At the PBEsol level, YPt2B2C in I4/mmm shows a bulk elastic modulus of 222 GPa.
At the HSE06 level, the (001) Zr5Te4 surface in I4/m (t_film = 5.7 Å) shows a calculated E_g of 0.00 eV.
At the N12 level, neutral antisite magnesium on the copper sublattice in MgScCu2Ga2 in P-3m1 (periodic cell with 36 atoms) shows a density of states within about 0.4 eV of the Fermi energy of 0.424 states/eV per atom.
At the HSE03 level, the (11-20) surface of Ir3Pt in R-3m (5.5 Å film) shows a calculated E_g of 0.00 eV.
According to r²SCAN, the neutral chlorine vacancy (next to 2 Mg and 1 V) in MgV2Cl6 in C2/m (periodic cell with 27 atoms) (remark: not the ground state) has a M_tot per cell of 19 Bohr magnetons and a largest local spin magnetic moment μ_spin of 2.826 Bohr magnetons.
At the MS-B86bl level, Y3Cu4Si4 in Immm shows a density of states within about 0.4 eV of the Fermi energy of 0.232 states/eV per atom.
According to PBEsol, Co in Fm-3m has a M_orb for the most magnetic atomic species of 0.067 Bohr magnetons.
According to PBEsol, a selenium-for-chlorine substitution in K4HClBr2 in P2/m (1-in-4 replacement) has a calculated width of the largest electronic gap close to E_F of 3.673 eV and a calculated energy gap between occupied and unoccupied states of 0.000 eV.
At the PBEsol level, NaMg15C24 in Cm (remark: doubtful: the moment doesn't fit the electron count, so bands are partly filled on this k-mesh) shows a largest local spin magnetic moment μ_spin of 0.036 Bohr magnetons.
According to LDA, In substituting for Zn in ilmenite-type ZnTiO3 in R-3 (1 in 8) has a M_tot per cell of 0.998 Bohr magnetons and a largest local spin magnetic moment μ_spin of 0.293 Bohr magnetons.
According to HSE06, ordered Cs0.5Rb0.5Mg2Hg2As3 in Fmmm has a calculated E_g of 0.56 eV.
According to r²SCAN, the (11-20) ordered In0.5Ga0.5P0.5Sb0.5 surface in P3m1 (t_film = 6.3 Å) has a calculated E_g of 0.43 eV.